Calculations on rhombohedral aluminum oxide [R-3c, No. 167] (α-Al2O3 structure type, shear plane (0001), shear direction [2-1-10], other σij = 0) with DFT-r2SCAN yield a Cauchy shear stress at 19.2% shear strain of 19.2 GPa and a Cauchy shear stress at 21% shear strain of 0.95 GPa.

Calculations on the complex formation step [RhCl5(H2O)]²⁻ + Cl⁻ ⇄ [RhCl6]³⁻ + H2O in aqueous medium with ωB97M-V/C-PCM//B3LYP-D4 with no outer waters (remark: the same calculation in ωB97M-V/SMD missed its lab check) yield a log₁₀ K_bind (25 °C) of -0.4.

With DFT-PBEsol, we obtain for In_Al in cubic aluminum phosphide (neutral charge state) an onsite force constant Φii of the indium atom along any direction of 9.8 eV/Å².

With ωB97M-V//ωB97X-D3(BJ), we obtain for the gas-phase ion-pair formation e⁻ + AlCp → Al⁺ + Cp⁻ + e⁻ (remark: not checked against measurements) a 0 K thermochemical limit for the reaction of 7.98 eV.

With DFT-r2SCAN, we obtain for the (Si_As–H_i) defect complex in gallium arsenide (charge 0, nearly C3v symmetry, local vibrational mode: the 2nd highest of 6, an asymmetric Ga-Si-Ga stretch) a H→D isotope shift of the defect's harmonic vibrational frequency of -1.8 cm^-1, a harmonic isotopic frequency ratio ω_H/ωD (D substituted for the H atom of the defect) of 1.004 and an isotopic shift Δν in the harmonic approximation (³⁰Si relative to ²⁸Si at the Si atom of the defect) of -10.7 cm^-1.

Calculations on CH3C(C)(CH3)NH2 adsorbed on Ni(111) with rev-vdW-DF2 yield a d_min(C–Ni), adsorbate C to surface Ni of 1.83 Å, a d_min(N–Ni), adsorbate N to surface Ni of 2.05 Å, a longest intra-adsorbate C-C bond length of 1.53 Å and a d_C–N of the adsorbed species of 1.53 Å.

With rev-vdW-DF2, we obtain for W_Pt in free-standing monolayer 1T-PtSe2 (remark: such values missed their lab check) a (+1/0) charge transition level above the VBM of 0.61 eV, a donor ionization energy (+1/0) of 0.70 eV, a CTL (+1/0) w.r.t. vacuum of -5.25 eV, an acceptor ionization energy (0/-1) of 1.37 eV, a (0/-1) charge transition level below the CBM of -0.07 eV and a CTL (0/-1) w.r.t. vacuum of -4.49 eV.

Calculations on the gas-phase reaction Cu(hfac)(cod) → Cu(cod) + hfac (cod: 1,5-cyclooctadiene, hfac: hexafluoroacetylacetonate) with ωB97M(2)//PBE0-D3(BJ) (remark: not checked against measurements) yield a ΔH_rxn at 298 K of 517.2 kJ/mol.

Calculations on the 12 O atoms (those within 4 Å of the defect) at an O vacancy holding one H (charge -1; as H on metal; the missing O was bonded to 3 Ga; nearest metals Ga at 1.8 Å, Ga at 1.9 Å, Ga at 2.4 Å, Ga at 3.3 Å and Ga at 3.6 Å) in a-Ga2O3 with DFT-r2SCAN (remark: not checked against measurements; a learned potential made the glass; metals trap two of the electrons, and in HSE06 such forms are almost never as stable as charge +1; without the cell's charged background, about 0.2 eV higher per unit of positive charge) yield a mean initial-state ΔEB(O 1s) relative to the same atoms with no defect of 0.27 eV.

With ωB97M-V//r²SCAN+rVV10, we obtain for W(NtBu)2(NMe2)2 adsorbed on bare bixbyite In2O3(111) (adsorbed without dissociation, 0.56/nm²) (remark: not checked against measurements) a ΔE_ads (negative means binding) of -2.87 eV.

Calculations on AlCl3 adsorbed on α-cristobalite SiO2(101) with 2.4 OSiMe3 and 2.4 OH per nm² (coverage 0.61 per nm², intact) with r²SCAN+rVV10 (remark: distant slab atoms move, so it may depend on the cell's size; one of several forms of this termination) yield a deformation energy of the surface of 0.53 eV, an adsorbate deformation energy of 0.42 eV, an interaction energy between the deformed adsorbate and the deformed surface of -2.54 eV, an adsorption energy contribution from nonlocal vdW correlation of -0.52 eV, a ΔZPVE upon adsorption of 0.04 eV and a harmonic wavenumber of the highest-frequency adsorbate mode of 562 cm^-1.

With scalar-relativistic MP2, we obtain for an isolated Fe⁰–In⁰ atom pair (energies in the center-of-mass system, collision at zero impact parameter, lowest state found) (remark: not checked against measurements; less sure, as one determinant describes the pair poorly; far from CCSD(T), as second order isn't enough) an internuclear separation at closest approach for E = 30 eV of 1.364 Å.

Calculations on the reaction HfCl3* → HfCl2* + Cl* (further dissociation; following HfCl4 → HfCl3* + Cl*; the grafted Hf is bonded to two Si of the surface) on bare Si(100) with asymmetric dimers in a p(2×2) arrangement (A = 1.18 nm² per surface cell) with RPBE//r²SCAN+rVV10 (remark: not checked against measurements) yield an energy of reaction of -0.13 eV and an E_rxn to the product, at the best site located of -0.33 eV.

With RPBE//rev-vdW-DF2, we obtain for the reaction N(CH3)3* → CH3N(CH2)CH3* + H* on Cu(111) a saddle-point energy with respect to the gaseous reactant of 1.16 eV.

With r²SCAN with semicore states, we obtain for an O atom (bonded to 3 In and 1 Zn at 2.05 to 2.22 Å) in amorphous phase of InGaZnO4 (270 K/ps quench) (defect-free quenched configuration #4) (remark: such values missed their lab check; a learned potential made the glass) a C_Q(¹⁷O) of 1.66 MHz.

Calculations on the reaction SiH4(g) → SiH3* + H* (dissociative adsorption) at the two atoms of one dimer (bare Si and bare Si) on clean Si0.75Ge0.25(001)-2×1, strained to the lattice of Si (−1.0%) (2.36 nm² cell) with transition-state theory on r²SCAN+rVV10 (remark: this method missed its lab check on barriers; one random arrangement of the alloy) yield a log10 of the reaction rate per free site in s⁻¹ from the gas at 1 Torr and 400 °C of 3.3, a log10 of the reaction rate per free site in s⁻¹ from the gas at 1 Torr and 600 °C of 3.2, a log10 of the reaction rate per free site in s⁻¹ from the gas at 1 Torr and 800 °C of 3.3, a log10 of the reaction rate per free site in s⁻¹ from the gas at 1 Torr and 1000 °C of 3.3, a log10(k/s⁻¹) from the adsorbed state at 400 °C of 9.4 and a log10(k/s⁻¹) from the adsorbed state at 600 °C of 10.0.

With DFT-HSE06, we obtain for polar o-HfO2 co-doped with cation-site Ta (12.5%) and anion-site N (6.25%) (0 GPa, Hf28Ta4O60N4 quasirandom supercell, single configuration, single domain, 1-axis on the long axis, 3-axis on the polarization vector as defined from cubic fluorite) (remark: not checked against measurements) a C44 of 99 GPa, a C55 of 92 GPa and a C66 of 135 GPa.

Calculations on the Al-terminated θ-CuAl2(110) / 7 atomic planes of Ti-terminated rock-salt TiN(111) / Al-terminated θ-CuAl2(110) junction (listed from the bottom up, matched at 7:19:7 surface cells, strained by up to 1.8%, each crystal's close-packed rows turned from the last one's by 10° then 10°) with LAK + Landauer transport (remark: the same calculation in r2SCAN missed its lab check on sharp joins of pure metals; an idealized interface; may not be converged) yield a RA product of 5.04 fΩ m², an average electron reflection coefficient of 81.7 % and a Landauer conductance per unit cross-sectional area of 0.1622 ×10¹⁵ S/m².

With PBEsol ΔSCF on r²SCAN+rVV10 geometries, we obtain for a C atom (in C3H5O; bonded to O and C, and to Co of the surface) of reacted EtCOOH (split into C3H5O (on Co and Si) and OH (on Si)) on adsorbate-free CoSi2(111) cut to expose an intact Si-Co-Si sandwich layer (θ = 0.91 nm⁻²) (remark: not checked against measurements; other products may be lower) a C 1s binding energy shift relative to C bonded to 2 O and C in gas-phase propionic acid, after adding the work function of the adsorbate-free surface of -4.48 eV.

With r²SCAN+rVV10, we obtain for H2 adsorbed on amorphous Si3N4 surface with 4.3 NH2 and 4.3 NH groups per nm² after MoCl5 reacts with N-H* to form N-MoCl4* and release HCl (A = 1.16 nm² per cell) (remark: not checked against measurements; one patch of a glass that a learned potential made; the precursor's own reaction is doubtful; the slab has a lower form) an adsorption energy of the intact molecule, negative when bound of -0.08 eV.

Calculations on SiH3N(C(CH3)(NCH3))(CH3)* → Me-amd* + SiH3* on Ni-terminated δ-Ni2Si(100) (b < a < c) (Me-amd: N,N'-dimethylacetamidinate) with harmonic transition-state theory on rev-vdW-DF2 (remark: this method missed its lab check on barriers; it probably has a faster way to split; only an estimate, as no saddle converged) yield a decadic logarithm of the forward rate coefficient in s⁻¹ at 200 °C of 5.2, a decadic logarithm of the forward rate coefficient in s⁻¹ at 300 °C of 6.5, a decadic logarithm of the forward rate coefficient in s⁻¹ at 400 °C of 7.4, a base-10 logarithm of the per-site reverse rate constant in s⁻¹ at 300 °C and unit coverages of 3.0 and a log10 of the reactive sticking probability at 300 °C of 0.0.

With transition-state theory on r²SCAN+rVV10, we obtain for the reaction Si-O + H2 → Si-H + H-O of one molecule with one Si-O bond in phosphosilicate glass with one P to eight Si (modelled as Si32P4O74) (at one 1.63 Å bond picked for a low transition state, with the attacked Si bonded to 4 O, and the leaving O to 2 Si at an angle of 132° to the bond) (remark: not checked against measurements; the glass is a bond-switching model; no tunnelling or back reaction) a log10 of the frequency factor in s⁻¹ at 25 °C, zero-point term included of 10.7, a log10(k/s⁻¹) at 400 °C, with the molecule already next to the bond of -6.0, a log10(r/s⁻¹) for the per-bond rate r at 400 °C and an equilibrium gas pressure of 1 bar of -9.5, a log10 of the frequency factor in s⁻¹ at 400 °C, zero-point term included of 10.7, a log10(k/s⁻¹) at 900 °C, with the molecule already next to the bond of 1.0 and a log10(r/s⁻¹) for the per-bond rate r at 900 °C and an equilibrium gas pressure of 1 bar of -2.6.

Calculations on the gas-phase dissociation iPrCp⁻ → C8H10⁻ (SMILES CC(C)C1=CC=C[C]1) + H (parent molecule: isopropylcyclopentadienyl radical) with ωB97M-V//ωB97X-D3(BJ) (remark: not checked against measurements) yield a dissociation energy (T = 0 K) of 4.90 eV.

Calculations on Al (single atom) / pristine free-standing graphene with HSE06+rVV10 on r²SCAN+rVV10 geometries (remark: the same calculation in r2SCAN+rVV10 missed its lab check; may not be converged) yield an E_bind at the most favourable binding site, free-atom reference, positive when bound of 1.14 eV and an energy at the penetration transition state, referenced to the free atom of 8.01 eV.

Calculations on polar orthorhombic (Pca21) ZrO2 ((111) film at +1% biaxial strain) with DFT (LDA) (remark: not checked against measurements) yield a ⟨ε^S⟩, static relative permittivity of 25.5, an out-of-plane static relative permittivity of the film, strain-clamped of 25.0, a mean optical dielectric constant of 5.50, an εaa(0) at fixed strain, a being the long axis of 21.9, an εb at fixed strain (static) of 28.0 and a κ along the polar axis c (static, fixed strain) of 26.6.

Calculations on the ionizing electron–Y(OH)2 collision producing Y(OH) + OH⁺ + 2e in the gas phase with CCSD(T)//ωB97X-D3(BJ) (remark: not checked against measurements) yield a 0 K thermochemical limit for the reaction of 17.78 eV.

With RPBE, we obtain for the TiC(100)-supported Ir_6 cluster (bare support) (adsorption only, no surface reaction) (remark: the same calculation in r2SCAN+rVV10 missed its lab check; a larger cell may hold a lower, longer shape) an energy of the heaped or upright form less the flat-lying form of 0.82 eV.

Calculations on Ir_Ru in a-Ru46W28N26 (averaged over sites) with RPBE on r²SCAN geometries (remark: not checked against measurements; a learned potential made the glass; some hops end in hardly any well; only 2 sites gave a value; sites were chosen for an easy hop of the host's atom) yield an energy barrier for hopping into an adjacent Ru vacancy of 0.77 eV and a ΔQ relative to Ru self-diffusion (ΔEm − Eb, vacancy mechanism, Eb > 0 for attraction) of -0.10 eV.

With optB88-vdW//rev-vdW-DF2, we obtain for the elementary step Si3H8* → SiH3SiH2SiH2* + H* on Si-terminated MoSi2(10-11) (hexagonal phase) (remark: not checked against measurements; a bond is so stretched that an adsorbate may be little more than its pieces) a ΔE_rxn (species adsorbed separately) of -0.97 eV.

With DFT-r2SCAN, we obtain for a free-standing 1.73 nm thick (0001) film of Os [P63/mmc] (8 atomic layers, 300 K, current along [1-100]) (remark: not checked against measurements) a conductance per unit width in the ballistic limit of 29.4 G₀/nm, an area-normalized ballistic conductance of 1.32 ×10¹⁵ S/m², a ballistic G/A as a fraction of the bulk value of 1.17 and a CRTA conductivity divided by the bulk value at identical τ of 1.01.

Calculations on the sublimation Al2(C8H15N2)2(Me)4(s) → Al2(C8H15N2)2(Me)4(g) (C8H15N2 has SMILES CC(C)(C)N=C1CCC[N-]1) (molecular solid, P21/c, 4 f.u. per primitive cell) with rev-vdW-DF2 (remark: this method missed its lab check on differences between like compounds; this functional's sublimation energies depend on the pseudopotentials) yield a static sublimation energy without vibrational contributions of 147.5 kJ/mol, a sublimation enthalpy at 298 K, estimated as the static lattice energy magnitude minus 2RT of 142.5 kJ/mol, a cohesive energy of the crystal relative to unrelaxed molecules of 154.4 kJ/mol and a conformational energy change from the in-crystal to the relaxed gas-phase geometry of -6.9 kJ/mol.

Calculations on Ge on Ga's site next to interstitial N in wurtzite GaN [P63mc] (charge 0, Cs symmetry, local vibrational mode: the highest of 5, mainly a stretch of N-N) with PBEsol at r²SCAN's lattice yield a vibrational frequency in the harmonic approximation of 1114 cm^-1.